| Compound | Symmetry | System | Theory | Result |
|---|---|---|---|---|
| EuO₂H₂Br | P2₁/m | - | r2SCAN+rVV10 | formation energy -1.96 eV/atom |
| In₃O₃N | R3̄m | - | r²SCAN | hole mass (in the ab plane) 1.5 m_e; hole mass (along c) 5.5 m_e |
| RuAgLi₂F₈ | Cmmm | Mössbauer signal from 99Ru nuclei | r²SCAN | isomer shift against Ru metal (Ru) -0.23 mm/s; quadrupole coupling (Ru) 0.86 mm/s; field gradient Vzz (Ru) 11.1 ×10²¹ V/m²; field gradient's asymmetry (Ru) 0.16 |
| CuH₁₀C₁₀P₂O₂I | C2 | - | r2SCAN+rVV10 shifted to the HSE06 gap | onset of direct absorption at 1 per μm 3.45 eV; calculated onset above band gap 0.44 eV; onset of direct absorption at 10 per μm 3.58 eV; direct absorption at 589 nm 0.00 per μm; efficiency of an ideal solar cell 0.5 μm thick by direct absorption 1.2 % |
| Cs₃CoN₆O₁₂ | Fm3̄ | - | HSE06 | calculated least direct gap 4.53 eV; calculated band gap with spin-orbit coupling 4.52 eV |
| Al₄Sc₄Y₅ | C2/m | - | r²SCAN | nearest neighbours (Sc–Al) 2.84 Å; nearest neighbours (Y–Al) 3.06 Å |
| K3NaTc2O8 | C2/m | - | HSE06 | calculated least direct gap 1.57 eV |
| HfYCa₂P₄ | P2/m | - | r²SCAN | unscreened plasma energy of free electrons 2.89 eV; least unscreened plasma energy over polarisations 2.33 eV; lowest plasmon 16.37 eV; sunlight absorbed by an opaque piece 62 %; daylight through a 10 nm film 44 %; width of hyperbolic range 0.00 eV |
| HgRu₂Ce₆ | C2/m | - | r²SCAN | plasma frequency 1.30 eV; rms Fermi velocity 1.03 ×10⁵ m/s; resistivity times mean free path 33.6 ×10⁻¹⁶ Ω m²; lowest plasma frequency 1.24 eV; highest plasma frequency 1.37 eV; resistivity times mean free path along best axis 29.6 ×10⁻¹⁶ Ω m² |
| LaSi₅ | Immm | - | r²SCAN | nearest neighbours (Si–Si) 2.35 Å; nearest neighbours (La–Si) 3.14 Å |
| AuYBaSe₃ | P2₁/m | - | r2SCAN+rVV10 | electron density of states mass 0.61 m_e; effective density of conduction states at 300 K 1.2e+19 per cm³; distance to the next conduction band 0.31 eV; hole mass 0.75 m_e; hole density of states mass 1.2 m_e; effective density of valence states at 300 K 3.5e+19 per cm³ |
| PtFe₂Sc₆ | Immm | - | r²SCAN | largest spin moment within a sphere 2.10 μB |
| Cu₅Ge₂ | R3m | - | r²SCAN | nearest neighbours (Cu–Cu) 2.41 Å; nearest neighbours (Cu–Ge) 2.42 Å |
| PaAs2 | P4/nmm | - | r²SCAN | unscreened plasma energy of free electrons 3.77 eV; least unscreened plasma energy over polarisations 1.43 eV; lowest plasmon 17.84 eV; sunlight absorbed by an opaque piece 47 %; daylight through a 10 nm film 15 %; width of hyperbolic range 0.00 eV |
| BaLaCuTeSeS | Pnma | - | r2SCAN+rVV10 shifted to the HSE06 gap | refractive index at long wavelengths 2.73; electronic permittivity 7.45; refractive index at 589 nm 3.14; birefringence at long wavelengths 0.011; birefringence at 589 nm 0.118; onset of direct absorption at 1 per μm 1.90 eV |
| pyrochroite Mn(OH)2 | P-3m1 | - | r2SCAN+U+rVV10 | quadrupole coupling size (O) 7.35 MHz; highest NQR line (O) 2.21 MHz; field gradient Vzz (H) 4.31 ×10²¹ V/m²; field gradient's asymmetry (H) 0.00; quadrupole coupling size (H) 0.298 MHz; highest NQR line (H) 0.223 MHz |
| Ga₂Pd₂Ca₃ | Pbcm | - | r²SCAN | volume 22.6 Å³/atom |
| BaNH₁₁B₂ | Pnma | - | r²SCAN | bulk over shear modulus 1.82; longitudinal sound speed 3.75 km/s; transverse sound speed 2.12 km/s; mean sound speed 2.35 km/s; Debye temperature 328 K; minimum lattice thermal conductivity 0.97 W/(m K) |
| Y₃C₂Bi | P6₃/mmc | - | r²SCAN | wavelength (dip in reflectance) 400 nm; reflectance (dip in reflectance) 37 % |
| Sr3Ga2As4 | C2/c | - | r2SCAN+rVV10 shifted to the HSE06 gap | refractive index at long wavelengths 3.04; electronic permittivity 9.24; refractive index at 589 nm 3.70; birefringence at long wavelengths 0.193; birefringence at 589 nm 0.268; onset of direct absorption at 1 per μm 1.89 eV |
| Mg3Zn4Al2 | C2/m | - | r²SCAN | plasma frequency 7.16 eV; rms Fermi velocity 10.2 ×10⁵ m/s; resistivity times mean free path 10.3 ×10⁻¹⁶ Ω m²; lowest plasma frequency 6.69 eV; highest plasma frequency 7.91 eV; resistivity times mean free path along best axis 8.83 ×10⁻¹⁶ Ω m² |
| ordered Hf₀.₇₅Ti₀.₂₅N | Pm3̄m | - | r²SCAN | plasma frequency 7.35 eV; rms Fermi velocity 7.95 ×10⁵ m/s; resistivity times mean free path 7.55 ×10⁻¹⁶ Ω m² |
| CrGdOS₂ | C2/m | - | r²SCAN | electron effective mass 2.10 m_e |
| WSc₂Ba₃O₉ | P3̄m1 | - | r2SCAN shifted to the HSE06 gap | refractive index at 589 nm (across c) 2.16; refractive index at 589 nm (along c) 2.15 |